HSE03 run on Zn3Se2Te (Imm2, No. 44) finished: calculated smallest direct gap = 1.888 eV
TASK run on ordered In0.4Ga0.6P0.6As0.4 (R3m, No. 160), +0.5% biaxial strain in the (11-20) plane finished: calculated smallest direct gap = 1.077 eV